Relaxed structures from a DFT study of a P vacancy near the interface of HfO2 on In-terminated InP(001)

They can include metastable forms and reference structures, such as a clean host or a free molecule. Learned potentials proposed many of the starting structures, and made any amorphous part.

A periodic cell (H4Hf80In96O182P79, charge +2, net moment 1 μB), relaxed in HSE06:
441
Lattice="11.8136 11.8136 0 -11.8136 11.8136 0 -0.8021 0.7051 27.9106" pbc="T T T"
O 1.351 1.609 0.232
In -2.666 5.599 0.165
In -0.099 8.823 0.239
In 5.275 9.303 0.248
H -2.25 10.477 0.233
O 1.347 13.413 0.23
In -2.663 17.411 0.164
In -0.113 20.631 0.236
In -6.53 9.3 0.251
H 9.606 10.511 0.285
In -3.055 11.987 0.611
In 8.757 12.002 0.635
In -0.294 3.095 0.699
In -0.271 14.93 0.733
In -9.07 11.958 1.139
In 2.731 11.952 1.146
P -4.619 16.29 1.514
P 7.178 16.313 1.522
P 1.317 4.804 1.647
P 4.033 7.551 1.626
P -1.749 19.294 1.646
P 4.035 19.372 1.623
P -1.744 7.482 1.651
P 1.332 16.631 1.667
P -4.869 10.543 1.779
P 6.939 10.543 1.772
P -7.481 13.715 1.883
P 4.323 13.716 1.877
P 1.063 10.345 2.015
P 1.078 22.164 1.989
P -1.775 13.501 2.147
P 10.037 13.52 2.175
In 5.694 6.068 2.94
In 5.645 17.872 2.985
In -3.324 8.992 3.095
In 8.488 8.991 3.081
In 2.636 3.325 3.195
In -0.241 6.047 3.182
In 2.642 15.136 3.231
In -0.246 17.875 3.209
In 2.676 8.905 3.331
In -6.198 12.007 3.341
In 5.604 12.009 3.328
In 2.672 20.714 3.333
In 11.505 11.908 3.437
In -3.358 15.011 3.361
In 8.41 15.013 3.35
In -0.305 11.946 3.47
P 4.257 4.656 4.638
P -4.76 7.507 4.61
P 7.059 7.502 4.605
P 1.284 1.677 4.716
P -1.805 4.685 4.743
P -1.858 10.396 4.728
P 9.946 10.399 4.724
P 1.253 13.514 4.724
P -1.787 16.468 4.733
P 4.201 16.523 4.677
P 1.13 7.48 4.819
P -7.715 10.5 4.752
P 4.095 10.498 4.76
P -4.738 13.46 4.824
P 7.049 13.468 4.832
P 1.149 19.326 4.788
In -0.541 2.875 5.945
In 2.948 6.264 6.026
In 5.648 9.016 6.136
In -3.344 6.095 6.207
In -6.204 8.988 6.154
In -0.319 9.047 6.233
In -3.237 11.943 6.222
In 8.533 11.917 6.202
In 2.647 12.014 6.226
In -0.308 14.942 6.173
In -6.205 14.975 6.222
In 5.541 14.987 6.202
In -3.279 17.918 6.182
In 2.685 17.895 6.212
In -0.339 20.816 6.213
In -9.165 11.964 6.252
P 1.162 16.43 7.644
P -1.83 7.566 7.66
P 4.166 7.601 7.741
P -4.736 10.465 7.654
P 1.134 10.546 7.686
P 7.087 10.452 7.684
P -1.756 13.429 7.671
P 10.022 13.401 7.705
P -7.721 13.522 7.661
P 4.099 13.509 7.688
P -4.74 16.439 7.695
P 7.02 16.439 7.702
P -1.808 19.36 7.682
P 4.124 19.389 7.695
P 1.13 22.32 7.683
In 2.621 3.19 9.121
In 2.604 9.083 9.147
In -6.212 11.991 9.068
In 5.599 11.991 9.066
In -3.246 14.917 9.117
In 8.502 14.924 9.101
In 2.602 14.984 9.146
In -0.31 17.895 9.136
In -3.285 9.041 9.2
In -0.325 11.983 9.228
In -6.192 17.892 9.21
In 5.55 17.911 9.209
In -3.238 20.814 9.189
In 2.607 20.841 9.162
In -0.303 23.75 9.223
In -0.559 6.323 9.411
P -7.696 10.558 10.537
P 1.137 1.741 10.595
P -1.813 4.541 10.605
P 4.003 4.691 10.644
P 4.126 10.556 10.555
P -4.74 13.42 10.561
P 7.073 13.412 10.577
P 1.148 13.526 10.638
P -1.781 16.4 10.576
P 1.114 19.385 10.648
P -4.728 7.536 10.658
P 1.153 7.613 10.683
P -1.74 10.415 10.702
P 4.006 16.476 10.669
P -4.711 19.355 10.668
P -1.738 22.227 10.702
In -6.291 14.898 11.939
In -6.237 9.088 12.018
In 5.59 9.084 12.021
In 2.671 12.05 12.017
In -9.14 12.057 11.992
In 5.52 14.9 11.954
In -3.273 6.013 12.14
In -3.283 11.908 12.055
In 8.54 11.9 12.057
In -0.264 15.065 12.127
In -3.227 17.818 12.112
In -0.244 3.237 12.151
In 2.518 6.123 12.248
In 2.5 17.943 12.221
In -0.33 20.721 12.311
In -0.354 8.947 12.361
P -1.83 13.5 13.414
P 9.993 13.494 13.419
P -4.842 16.335 13.412
P 6.969 16.322 13.44
P -7.722 7.714 13.52
P 4.099 7.715 13.528
P -10.509 10.56 13.482
P 1.307 10.559 13.516
P -4.777 10.482 13.561
P 7.04 10.484 13.567
P -7.664 13.468 13.556
P 4.152 13.464 13.574
P -1.829 7.322 13.742
P -1.823 19.142 13.738
P 0.953 4.774 13.773
P 0.945 16.587 13.768
In -0.48 11.878 14.7
In -8.975 15.248 14.744
In 2.826 15.251 14.742
In -0.465 23.678 14.697
In -3.518 14.717 14.829
In 8.311 14.711 14.842
In -6.202 17.944 14.783
In 5.601 17.953 14.786
In -3.417 8.887 15.001
In -6.049 12.111 15.036
In 5.768 12.113 15.046
In -3.408 20.697 14.998
In -8.84 9.41 15.055
In 2.975 9.399 15.075
O -1.627 10.176 15.154
O -1.627 21.994 15.161
O 3.979 5.079 15.585
O 3.977 16.893 15.586
In -0.822 6.015 15.808
In -0.813 17.824 15.792
O -2.34 4.316 15.876
O -4.751 7.175 15.875
O -4.627 13.325 15.905
O 7.202 13.318 15.911
O -2.354 16.129 15.866
O -4.75 18.987 15.874
O 4.473 10.646 15.997
O -7.345 10.654 15.991
H 2.154 8.931 16.503
H 2.143 20.757 16.48
O -0.407 7.942 16.728
O -0.221 11.835 16.747
O -0.407 19.753 16.731
O -0.217 23.649 16.748
O -9.304 14.892 16.784
O 2.509 14.894 16.788
Hf -1.105 9.869 17.046
Hf -1.104 21.68 17.049
O 0.939 5.651 17.127
O -3.209 9.05 17.139
O 0.943 17.464 17.126
O -3.209 20.863 17.14
Hf 3.106 5.112 17.421
Hf 3.105 16.928 17.42
O -6.767 12.974 17.611
O 5.051 12.974 17.607
O -4.827 15.441 17.702
O 6.989 15.441 17.704
Hf -2.896 4.088 17.783
O -5.013 11.249 17.781
O 6.804 11.248 17.787
Hf -2.896 15.9 17.774
O 2.985 18.93 17.848
O -1.563 5.752 17.904
O 2.985 7.111 17.85
Hf -4.636 7.417 17.864
Hf -6.99 10.866 17.937
Hf 4.826 10.865 17.941
O -2.728 13.86 17.897
O 9.091 13.862 17.902
O -0.076 14.639 17.949
O -1.559 17.56 17.894
Hf -4.635 19.231 17.861
O -0.068 2.825 17.958
Hf -4.734 13.343 18.145
Hf 7.084 13.342 18.149
Hf 0.968 7.557 18.227
Hf -8.43 13.84 18.243
Hf 3.389 13.842 18.241
Hf 0.967 19.368 18.226
O -6.009 8.822 18.252
O 5.804 8.821 18.255
O 0.596 9.552 18.318
O -2.073 11.126 18.309
O 9.744 11.125 18.314
O -7.432 15.685 18.341
O 4.383 15.687 18.341
O 0.6 21.365 18.319
Hf -0.911 1.084 18.384
O -6.343 6.333 18.391
O -8.89 11.794 18.417
O 2.927 11.795 18.416
Hf -0.916 12.9 18.383
O -6.342 18.146 18.387
Hf 0.06 4.552 18.8
Hf 0.059 16.365 18.794
O -3.972 5.612 18.921
O -3.97 17.427 18.913
Hf -3.725 10.199 19.032
Hf 8.092 10.196 19.035
O 2.033 4.839 19.197
O 2.032 16.656 19.197
Hf -7.577 7.68 19.418
Hf 4.238 7.679 19.417
O -3.321 7.99 19.388
Hf -5.836 16.384 19.438
Hf 5.975 16.384 19.443
O -3.321 19.803 19.389
O -7.838 9.789 19.531
O 3.976 9.789 19.532
O -1.897 4.164 19.603
O -11.385 11.892 19.61
O 0.427 11.894 19.607
O -1.898 15.978 19.598
Hf -9.955 10.45 19.673
Hf 1.858 10.454 19.671
O -5.531 14.406 19.843
O 6.283 14.406 19.844
O -0.223 6.852 19.861
O 2.129 8.197 19.94
O -4.111 12.282 19.886
O 7.707 12.284 19.89
O -0.225 18.663 19.859
O 2.129 20.008 19.942
Hf -2.309 6.333 20
Hf -2.308 18.144 19.996
O -8.737 14.289 20.159
O 3.077 14.289 20.159
O -1.421 1.501 20.517
O 4.137 5.612 20.517
O -1.425 13.314 20.512
O 4.137 17.421 20.521
O -5.025 9.827 20.636
O 6.789 9.832 20.639
O -2.337 10.157 20.61
O -2.336 21.97 20.615
O -6.814 12.12 20.699
O 5.002 12.121 20.701
O 0.306 4.061 20.783
O 0.304 15.872 20.778
Hf 2.313 4.302 21.156
Hf 2.309 16.116 21.154
O 0.541 9.904 21.344
Hf -0.867 11.48 21.255
O 0.541 21.716 21.346
Hf -0.866 23.293 21.258
O -6.975 8.001 21.371
O 4.841 8.002 21.37
Hf -6.852 10.222 21.431
Hf 4.959 10.222 21.429
Hf -5.057 13.226 21.406
Hf 6.758 13.228 21.409
Hf -1.575 3.303 21.473
O -8.988 11.101 21.493
O 2.825 11.104 21.49
Hf -1.577 15.116 21.469
O -5.323 16.827 21.478
O 6.49 16.824 21.483
O -2.513 5.232 21.726
Hf 1 7.805 21.718
O -2.514 17.046 21.722
Hf 1.001 19.616 21.722
Hf -8.429 13.081 21.773
Hf 3.387 13.084 21.775
O -3.579 14.571 22.045
O 8.237 14.573 22.047
Hf -3.611 9.909 22.135
Hf 8.201 9.914 22.139
O -9.833 14.504 22.323
O 1.981 14.505 22.323
Hf 5.008 17.949 22.332
Hf -6.803 17.951 22.328
O 1.831 5.985 22.354
O 1.833 17.795 22.357
O -3.612 7.992 22.522
O -6.806 13.932 22.541
O 5.01 13.934 22.545
O -3.615 19.811 22.526
O -5.082 11.425 22.62
O 6.737 11.434 22.627
O -11.384 12.274 22.618
O 0.428 12.274 22.613
O -0.448 7.727 22.948
O -2.132 11.198 22.851
O 9.682 11.202 22.854
O -0.448 19.539 22.95
O 2.309 8.77 22.968
O 2.305 20.58 22.974
O -7.89 16.355 23.101
O 3.929 16.354 23.113
Hf -3.954 4.621 23.158
Hf -3.953 16.437 23.157
O -0.609 3.398 23.255
Hf -10.193 10.691 23.261
Hf 1.62 10.692 23.257
O -0.614 15.206 23.25
O -7.176 10.187 23.42
O 4.643 10.19 23.419
O -9.09 12.568 23.755
O 2.721 12.565 23.752
Hf 0.762 2.07 23.906
O -5.297 6.064 23.861
Hf 0.758 13.883 23.905
O -5.297 17.879 23.859
O 4.032 6.806 24.13
O 4.031 18.62 24.133
O -2.731 5.952 24.319
O -3.777 9.856 24.282
O 8.033 9.862 24.287
O -0.053 10.025 24.315
O -2.732 17.768 24.32
O -0.054 21.839 24.317
Hf 2.223 5.676 24.391
Hf -7.187 14.826 24.416
Hf 4.632 14.826 24.424
O -5.246 15.091 24.354
O 6.575 15.086 24.367
Hf 2.221 17.488 24.399
Hf -3.769 7.756 24.496
Hf -3.77 19.572 24.497
O -2.838 3.448 24.58
Hf -5.563 10.904 24.619
Hf 6.249 10.914 24.622
O -2.845 15.265 24.583
O 2.172 3.599 24.69
O 2.167 15.41 24.69
O -0.98 0.915 24.76
O 0.185 5.906 24.809
O -5.821 8.469 24.788
O 5.99 8.466 24.79
Hf -8.073 8.811 24.778
Hf 3.744 8.813 24.771
Hf -1.929 10.8 24.821
O -0.978 12.724 24.755
O 0.181 17.718 24.814
Hf -1.929 22.613 24.822
Hf -0.11 8.046 24.911
O -6.605 12.726 24.938
O 5.203 12.726 24.94
Hf -0.109 19.858 24.914
O -9.348 10.375 25.114
O 2.465 10.373 25.11
Hf -1.38 4.678 25.168
Hf -1.386 16.492 25.18
O 1.964 7.611 25.258
O -3.86 12.047 25.285
O 7.956 12.053 25.3
O 1.962 19.423 25.266
O -2.012 8.581 25.397
O -2.013 20.397 25.397
Hf -3.972 13.974 25.619
Hf 7.857 13.981 25.633
Hf -6.32 6.552 25.711
Hf -6.319 18.366 25.709
Hf -8.418 12.093 25.772
Hf 3.388 12.093 25.771
O -0.084 3.241 25.892
O -10.384 13.049 25.906
O 1.428 13.05 25.903
O -0.088 15.052 25.89
O -6.829 16.433 25.99
O 4.992 16.432 26.003
O -6.977 10.444 26.109
O 4.833 10.444 26.109
O -4.474 6.885 26.406
O -8.1 14.207 26.409
O 3.713 14.206 26.409
O -4.474 18.694 26.404
Hf -0.6 1.195 26.642
O -7.649 7.773 26.644
O 4.162 7.775 26.645
Hf -0.611 13.017 26.64
Hf 1.849 3.288 26.667
O 2.234 5.244 26.691
Hf 1.847 15.097 26.667
O 2.236 17.054 26.685
O -1.135 11.074 26.776
O -1.142 22.886 26.774
O -2.399 13.84 26.978
O 9.436 13.859 27.001
O -2.019 5.052 27.137
O 0.235 8.204 27.082
O -2.014 16.862 27.147
O 0.23 20.017 27.082
O -5.063 14.068 27.317
O 6.761 14.077 27.329
In 2.052 7.195 27.462
In 2.039 18.998 27.478
O -8.683 11.595 27.749
O 3.115 11.589 27.748
In -6.677 15.279 27.811
In 5.134 15.275 27.822

A periodic cell (H4Hf80In96O182P79, charge +1), relaxed in HSE06:
441
Lattice="11.8136 11.8136 0 -11.8136 11.8136 0 -0.8021 0.7051 27.9106" pbc="T T T"
O 1.344 1.618 0.229
In -2.663 5.603 0.184
H -2.289 10.478 0.169
O 1.354 13.38 0.24
In -2.685 17.407 0.184
In -0.119 20.629 0.237
In -0.079 8.825 0.265
In -6.529 9.304 0.26
In 5.261 9.285 0.256
H 9.59 10.501 0.265
In -3.074 11.975 0.617
In 8.746 11.989 0.633
In -0.275 3.112 0.745
In -0.281 14.911 0.728
In -9.074 11.963 1.144
In 2.727 11.915 1.173
P -4.641 16.293 1.538
P 7.172 16.311 1.522
P 4.025 7.533 1.646
P -1.753 19.291 1.65
P 4.032 19.372 1.624
P 1.328 4.812 1.68
P -1.727 7.477 1.672
P 1.326 16.613 1.662
P -4.87 10.531 1.795
P 6.932 10.53 1.773
P -7.483 13.716 1.885
P 4.318 13.696 1.879
P 1.073 22.164 1.984
P 1.09 10.287 2.073
P -1.773 13.477 2.147
P 10.03 13.51 2.168
In 5.637 6.039 3.017
In 5.639 17.87 2.99
In -3.315 8.984 3.107
In 8.473 8.975 3.092
In 2.673 3.346 3.237
In -0.212 6.073 3.239
In 2.638 15.12 3.23
In -0.248 17.868 3.209
In -6.196 12.011 3.348
In 5.591 11.982 3.339
In 8.4 15.001 3.349
In 2.671 20.72 3.336
In 2.669 8.8 3.431
In 11.498 11.901 3.44
In -3.353 15.002 3.357
In -0.301 11.921 3.473
P -4.766 7.504 4.613
P 7.053 7.489 4.617
P 1.28 1.671 4.704
P -1.822 4.681 4.733
P 4.189 4.697 4.739
P -1.844 10.373 4.74
P 9.937 10.393 4.722
P 1.252 13.5 4.726
P -1.787 16.463 4.734
P 4.193 16.516 4.673
P -7.721 10.508 4.754
P 4.088 10.472 4.771
P -4.721 13.45 4.822
P 7.037 13.456 4.829
P 1.146 19.326 4.784
P 1.202 7.343 4.956
In -0.55 2.872 5.921
In -3.35 6.089 6.211
In 5.591 8.946 6.157
In -6.207 8.997 6.153
In -0.285 8.99 6.208
In -3.227 11.932 6.222
In 8.514 11.9 6.205
In 2.64 11.99 6.233
In -0.308 14.934 6.17
In -6.217 14.964 6.192
In 5.531 14.978 6.2
In -3.289 17.904 6.194
In 2.681 17.895 6.21
In -0.338 20.821 6.215
In -9.151 11.993 6.263
In 2.629 5.777 6.513
P 1.16 16.428 7.642
P 4.109 7.524 7.709
P -1.847 7.575 7.656
P 7.063 10.425 7.672
P -4.749 10.479 7.655
P 1.133 10.519 7.688
P -1.754 13.427 7.673
P 10.011 13.406 7.687
P 4.094 13.499 7.687
P -7.734 13.562 7.67
P -4.759 16.439 7.698
P 7.006 16.437 7.699
P -1.807 19.36 7.678
P 4.117 19.396 7.69
P 1.128 22.339 7.675
In 2.543 3.518 8.796
In 2.641 9.054 9.127
In -6.232 12.028 9.051
In 5.604 11.983 9.062
In -3.255 14.927 9.104
In 8.502 14.931 9.092
In 2.6 14.979 9.143
In -0.31 17.9 9.134
In 5.612 6.119 9.219
In -3.296 9.053 9.194
In -0.318 11.97 9.217
In 5.542 17.917 9.206
In -3.225 20.835 9.181
In 2.602 20.86 9.151
In -0.271 23.814 9.219
In -0.565 6.348 9.405
P 1.207 1.895 10.436
P -7.702 10.581 10.524
P -1.815 4.555 10.594
P 3.994 4.689 10.603
P 4.128 10.555 10.554
P -4.739 13.427 10.556
P 7.076 13.415 10.57
P 1.146 13.521 10.636
P -1.778 16.4 10.572
P 1.116 19.395 10.64
P -4.738 7.545 10.655
P 1.155 7.622 10.681
P -1.744 10.418 10.7
P 4.002 16.477 10.666
P -4.685 19.373 10.669
P -1.715 22.262 10.68
In -9.157 12.16 11.894
In -6.309 14.919 11.902
In 5.522 14.902 11.947
In -6.25 9.107 12.003
In 5.603 9.09 12.014
In -3.286 11.918 12.044
In 8.554 11.911 12.047
In 2.673 12.046 12.012
In -0.209 3.238 12.097
In -3.276 6.021 12.13
In -0.266 15.063 12.121
In -3.218 17.825 12.108
In 2.537 6.114 12.216
In 2.497 17.951 12.214
In -0.321 20.752 12.295
In -0.351 8.948 12.351
P -10.494 10.63 13.417
P -1.834 13.504 13.416
P 10.016 13.51 13.396
P -4.846 16.341 13.393
P 6.968 16.329 13.435
P -7.727 7.727 13.509
P 4.103 7.721 13.516
P 1.306 10.561 13.517
P -7.67 13.487 13.534
P -4.779 10.487 13.553
P 7.055 10.493 13.562
P 4.155 13.467 13.571
P -1.833 7.329 13.738
P -1.807 19.154 13.731
P 0.954 4.781 13.753
P 0.946 16.587 13.764
In -0.483 11.88 14.698
In -8.975 15.261 14.732
In 2.83 15.256 14.738
In -0.456 23.688 14.687
In -3.532 14.725 14.819
In 8.324 14.713 14.823
In -6.199 17.951 14.769
In 5.596 17.965 14.774
In -3.422 8.893 14.996
In -8.853 9.453 15.009
In -6.058 12.124 15.01
In 5.778 12.119 15.037
In -3.398 20.701 14.99
In 2.983 9.4 15.067
O -1.633 10.181 15.158
O -1.61 21.997 15.156
O 3.986 5.087 15.585
O 3.98 16.9 15.586
In -0.812 6.014 15.793
In -0.81 17.826 15.785
O -2.336 4.315 15.87
O -4.756 7.179 15.873
O -4.639 13.331 15.9
O 7.212 13.326 15.905
O -2.358 16.131 15.863
O -4.747 18.988 15.871
O -7.35 10.667 15.982
O 4.479 10.653 15.993
H 2.106 20.77 16.411
H 2.171 8.938 16.505
O -0.402 7.942 16.725
O -0.223 11.834 16.749
O -0.412 19.751 16.738
O -0.212 23.655 16.743
O -9.297 14.898 16.778
O 2.514 14.899 16.787
Hf -1.107 9.868 17.045
Hf -1.096 21.683 17.043
O 0.943 5.652 17.124
O -3.211 9.05 17.138
O 0.947 17.464 17.125
O -3.204 20.867 17.135
Hf 3.11 5.113 17.417
Hf 3.108 16.934 17.419
O -6.769 12.977 17.62
O 5.056 12.977 17.608
O -4.826 15.441 17.704
O 6.99 15.441 17.706
Hf -2.895 4.091 17.776
O -5.013 11.25 17.783
O 6.809 11.251 17.785
Hf -2.894 15.898 17.772
O 2.985 18.941 17.84
O -1.559 5.753 17.898
O 2.988 7.112 17.852
Hf -4.637 7.42 17.861
Hf -6.992 10.869 17.928
Hf 4.83 10.868 17.936
O -2.727 13.857 17.896
O 9.096 13.865 17.902
O -1.554 17.555 17.892
Hf -4.632 19.232 17.856
O -0.054 2.821 17.961
O -0.071 14.635 17.952
Hf -4.736 13.344 18.144
Hf 7.089 13.344 18.146
Hf 0.97 7.557 18.224
O 5.808 8.823 18.25
Hf -8.433 13.844 18.242
Hf 3.392 13.845 18.24
Hf 0.967 19.366 18.227
O -6.009 8.824 18.252
O 0.598 9.552 18.318
O -2.072 11.122 18.314
O 9.75 11.124 18.311
O -7.43 15.687 18.343
O 4.384 15.69 18.342
O 0.614 21.366 18.31
Hf -0.906 1.085 18.381
O -6.344 6.335 18.393
O -8.89 11.795 18.415
O 2.929 11.796 18.416
Hf -0.915 12.897 18.384
O -6.338 18.148 18.392
Hf 0.064 4.553 18.795
Hf 0.063 16.363 18.793
O -3.971 5.615 18.915
O -3.967 17.426 18.91
Hf -3.727 10.199 19.036
Hf 8.097 10.196 19.031
O 2.035 4.84 19.195
O 2.034 16.665 19.198
Hf -7.577 7.684 19.417
Hf 4.241 7.681 19.417
O -3.32 7.991 19.387
Hf -5.834 16.385 19.44
Hf 5.977 16.385 19.443
O -3.316 19.802 19.384
O -7.836 9.793 19.528
O 3.98 9.79 19.529
O -1.895 4.164 19.595
O -11.383 11.89 19.609
O 0.428 11.892 19.609
O -1.896 15.975 19.597
Hf -9.952 10.45 19.674
Hf 1.861 10.453 19.67
O -5.528 14.408 19.846
O 6.286 14.407 19.845
O -0.222 6.853 19.858
O 2.132 8.198 19.941
O -4.112 12.283 19.887
O 7.71 12.285 19.889
O -0.225 18.663 19.859
O 2.132 20.006 19.945
Hf -2.306 6.332 19.994
Hf -2.305 18.141 19.992
O -8.737 14.288 20.161
O 3.078 14.289 20.157
O -1.419 1.499 20.514
O 4.138 5.61 20.522
O -1.424 13.312 20.516
O 4.138 17.418 20.525
O -5.024 9.827 20.641
O 6.793 9.829 20.635
O -2.339 10.158 20.615
O -2.334 21.969 20.613
O -6.812 12.122 20.708
O 5.004 12.121 20.699
O 0.307 4.064 20.779
O 0.308 15.87 20.777
Hf 2.312 4.303 21.155
Hf 2.312 16.117 21.156
O 0.542 9.902 21.344
Hf -0.866 11.477 21.258
O 0.544 21.715 21.345
Hf -0.863 23.293 21.258
O -6.976 8 21.37
O 4.842 8.003 21.371
Hf -6.852 10.222 21.433
Hf 4.964 10.223 21.43
Hf -5.056 13.228 21.409
Hf 6.759 13.227 21.408
Hf -1.575 3.302 21.468
O -8.985 11.1 21.496
O 2.828 11.101 21.49
Hf -1.573 15.116 21.472
O -5.32 16.829 21.48
O 6.492 16.825 21.483
O -2.513 5.233 21.72
Hf 1.003 7.803 21.721
O -2.51 17.046 21.722
Hf 1.005 19.615 21.726
Hf -8.427 13.083 21.779
Hf 3.388 13.082 21.774
O -3.576 14.573 22.047
O 8.239 14.571 22.047
Hf -3.611 9.91 22.143
Hf 8.203 9.911 22.137
O -9.832 14.506 22.325
O 1.985 14.504 22.324
Hf 5.009 17.947 22.335
Hf -6.803 17.95 22.332
O 1.833 5.982 22.358
O 1.833 17.793 22.361
O -3.615 7.994 22.529
O -6.805 13.935 22.546
O 5.011 13.93 22.544
O -3.615 19.809 22.527
O -5.077 11.429 22.625
O 6.733 11.426 22.623
O -11.382 12.271 22.618
O 0.431 12.272 22.613
O -2.126 11.19 22.858
O 9.683 11.199 22.852
O -0.444 7.725 22.952
O 2.309 8.766 22.971
O -0.445 19.538 22.952
O 2.308 20.579 22.976
O -7.884 16.356 23.109
O 3.93 16.35 23.114
O -0.612 3.385 23.243
Hf -3.949 4.621 23.161
Hf -3.95 16.439 23.16
Hf -10.191 10.69 23.264
Hf 1.622 10.689 23.259
O -0.609 15.198 23.251
O -7.166 10.18 23.423
O 4.641 10.184 23.419
O -9.091 12.565 23.757
O 2.725 12.56 23.751
Hf 0.758 2.071 23.908
O -5.295 6.059 23.864
Hf 0.763 13.879 23.905
O -5.296 17.88 23.863
O 4.033 6.808 24.135
O 4.032 18.615 24.136
O -2.729 5.952 24.323
O -3.78 9.857 24.291
O 8.035 9.859 24.285
O -0.051 10.023 24.32
O -2.73 17.77 24.323
O -0.051 21.837 24.319
Hf 2.222 5.676 24.4
Hf -7.183 14.829 24.425
Hf 4.633 14.823 24.426
O -5.24 15.092 24.36
O 6.576 15.083 24.361
Hf 2.221 17.483 24.407
Hf -3.77 7.755 24.503
Hf -3.769 19.572 24.501
O -2.837 3.451 24.589
Hf -5.563 10.911 24.623
Hf 6.247 10.905 24.624
O -2.838 15.269 24.583
O 2.174 3.597 24.69
O 2.166 15.406 24.697
O -0.977 0.91 24.761
O 0.181 5.902 24.818
O -5.819 8.457 24.795
O 5.993 8.47 24.795
Hf -8.068 8.806 24.785
Hf 3.741 8.812 24.78
Hf -1.926 10.797 24.83
O -0.975 12.72 24.759
O 0.179 17.716 24.821
Hf -1.928 22.613 24.823
Hf -0.108 8.044 24.918
O -6.607 12.725 24.94
O 5.205 12.722 24.94
Hf -0.107 19.857 24.918
O -9.343 10.372 25.115
O 2.463 10.372 25.111
Hf -1.387 4.682 25.196
Hf -1.391 16.497 25.199
O 1.964 7.608 25.266
O 7.954 12.048 25.294
O -3.856 12.055 25.279
O 1.964 19.42 25.27
O -2.011 8.581 25.396
O -2.011 20.397 25.397
Hf -3.963 13.979 25.626
Hf 7.852 13.975 25.632
Hf -6.317 6.544 25.718
Hf -6.32 18.367 25.716
Hf -8.42 12.092 25.778
Hf 3.389 12.091 25.776
O -0.081 3.233 25.874
O -10.382 13.045 25.914
O 1.427 13.052 25.895
O -0.089 15.06 25.912
O -6.826 16.434 25.997
O 4.993 16.422 26.001
O -6.974 10.441 26.114
O 4.83 10.442 26.112
O -4.469 6.874 26.414
O -8.099 14.208 26.41
O 3.713 14.199 26.409
O -4.474 18.693 26.408
Hf -0.606 1.2 26.646
O -7.647 7.764 26.646
Hf -0.608 13.013 26.645
O 2.232 5.241 26.689
O 4.163 7.778 26.651
Hf -9.964 15.097 26.668
Hf 1.847 15.087 26.678
O 2.239 17.048 26.686
O -1.128 11.071 26.79
O -1.143 22.886 26.775
O 9.426 13.849 26.991
O -2.389 13.85 26.979
O 0.233 8.202 27.086
O 0.228 20.015 27.083
O -2.012 5.049 27.158
O -2.029 16.862 27.156
O -5.063 14.066 27.319
O 6.754 14.068 27.326
In 2.041 7.183 27.485
In 2.035 18.99 27.485
O 3.105 11.576 27.747
O -8.682 11.597 27.754
In -6.673 15.281 27.826
In 5.131 15.268 27.828
